r²SCAN+rVV10 gives C19H15ClN2O (P-1) an energy above hull (E$_{hull}$) of 226 meV atom⁻¹, an atomization energy per atom of 5.20 eV atom⁻¹ and a calculated density of 1.44 g/cm3.
r²SCAN + SOC predicts that PtSeS (R-3m) has a spin splitting ΔE$_{VB}$ of 0.00 meV, a linear-in-k valence-band spin-splitting parameter of 0.00 eV Å, a conduction band spin-splitting energy of 0.00 meV and a k-linear conduction-band spin-splitting coefficient of 0.00 eV Å.
r²SCAN+U gives FeCr(PO4)2 (R3) a P–O nearest-neighbor distance of 1.50 Å, a Fe–O nearest-neighbor distance of 1.90 Å and a Cr–O nearest-neighbor distance of 1.92 Å.
r²SCAN+rVV10 predicts that Ba$_2$SrNpS$_6$ (P2$_1$/c) has a calculated band gap of 1.3 eV.